DFT results

Ta3VP4 [Pmm2] / DFT (r2SCAN) / calculated energy gap: 0.00 eV